DFT results

According to one-shot HSE06 on r2SCAN+rVV10 orbitals and geometries, a free-standing (100) film of 6 cation layers cut from antipolar orthorhombic (Pbca) Hf0.5Zr0.5O2 (indexed on a 10.0 × 5.2 × 5.1 Å cell, Hf and Zr in alternate planes, with 1 × (3 O replaced by 2 N) on each face per 27 Å² cell) (remark: not checked against measurements) has a surface formation energy (mean of both faces, relative to the crystal and free NH3 and H2O at 0 K) of 4.61 J m-2, an E − E_ref (ref.: bulk monoclinic P21/c with isolated NH3 and H2O at 0 K) of 1326.6 meV per cation and a parent-crystal ΔE vs. bulk monoclinic (P21/c) of 54.8 meV per cation.

According to r2SCAN+rVV10, a free-standing 4-cation-layer (0001) slab of hexagonal P-3m1 La2O3 (indexed on a 3.9 × 3.9 × 6.1 Å cell, 2×2 cell, with 1 NH3 taken up on each face per 53 Å² cell) (remark: not checked against measurements) has a surface formation energy (mean of both faces, relative to the crystal and free NH3 at 0 K) of 0.78 J m-2, an energy referenced to the hexagonal bulk (P-3m1) and free NH3 at 0 K of 325.6 meV per cation and an adsorption energy per NH3 relative to the bare film (negative if favorable) of -0.641 eV.

According to PBEsol on r2SCAN+rVV10 geometries, a free-standing (010) slab of antipolar orthorhombic (Pbca) ZrO2 with 5 cation layers (indexed on a 10.1 × 5.3 × 5.1 Å cell, bare) (remark: not checked against measurements; it may have no barrier to the lower form; only metastable) has a surface formation energy (mean of both faces) of 1.58 J m-2, an energy with respect to the bulk monoclinic (P21/c) phase of 545.2 meV per cation and a magnitude of the vacuum-level step across the film of 0.00 eV.

In the lab, Ni (Fm-3m) shows a mean surface energy of 2.28 J/m². According to LDA on rescaled PBEsol geometries, the (100) surface of Ni (space group Fm-3m) (unreconstructed) (remark: not checked against measurements) has a surface formation energy of 2.86 J m-2.

According to r2SCAN+rVV10, a free-standing (100) film of body-centred-tetragonal AlN, space group P42/mnm, 6 cation layers thick (indexed on a 5.3 × 5.3 × 3.1 Å cell, 2×1 cell, with 2 HF taken up on each face per 33 Å² cell) (remark: not checked against measurements) has a surface formation energy (mean of both faces, relative to the crystal and free HF at 0 K) of -1.11 J m-2, an E_rel (refs. bulk P63mc WZ and free HF, 0 K) of -116.9 meV per cation, a parent-phase energy above bulk wurtzite (P63mc) of 71.5 meV per cation and an adsorption energy per HF relative to the bare film (negative if favorable) of -3.105 eV.

Measurements on Co (phase not stated) find a mean surface energy of 1.95 J/m² (at melting point). At the LDA on rescaled PBEsol geometries level, a (30-31)-oriented surface of cobalt metal (Co) (space group P63/mmc, hexagonal) (unreconstructed, terrace ending in a close pair of planes, vicinal to (10-10), lowest-energy edge termination in PBEsol, whose least coordinated atom is Co with 8 neighbours) (remark: not checked against measurements) shows a surface formation energy of 3.09 J m-2.

According to r2SCAN on r2SCAN+rVV10 geometries, a free-standing (101) slab of tetragonal (P42/nmc) HfO2 with 3 cation layers (indexed on a 3.6 × 3.6 × 5.2 Å cell, bare) (remark: not checked against measurements; it may have no barrier to the lower form; only metastable) has a surface formation energy (mean of both faces) of 1.30 J m-2, an energy with respect to the bulk monoclinic (P21/c) phase of 754.5 meV per cation and a magnitude of the vacuum-level step across the film of 0.00 eV.